The etch step (*Ge)2GeI2 + I(g) → (*Ge)GeI3 + *Ge• (I• breaking the Ge-Ge back bond; once the site has reacted with 1 HI) on Ge(111) with one H on each top Ge atom (surface area of 1.25 nm² per cell) was studied in HSE06-D3(BJ)//r2SCAN+rVV10 (remark: this method missed its lab check on barriers; its electronic state is in doubt; semilocal DFT tends to lower or remove radicals' barriers), where its activation barrier relative to the adsorbed state equals 0.54 eV and its reverse activation barrier, E$_{a}$,rev equals 0.37 eV.
Within r2SCAN+rVV10, the reaction O-H* + O-Nb(OEt)4* → (O)2Nb(OEt)3* + EtOH (later ligand exchange; following O-H* + Nb(OEt)5 → O-Nb(OEt)4* + EtOH; the grafted Nb is bonded to one O and one OH of the surface) on OH-terminated amorphous SiO$_{2}$ (4.1 OH nm⁻²) (in-plane supercell area of 1.45 nm²) (remark: this method missed its lab check on barriers; one patch of a glass that a learned potential made) is found to have an activation energy E$_{a}$ of 0.34 eV, a reverse barrier height measured from the adsorbed product state of 0.92 eV and an effective activation barrier E$_{eff}$ (maximum height of any state above any preceding state, desorption included) of 1.42 eV.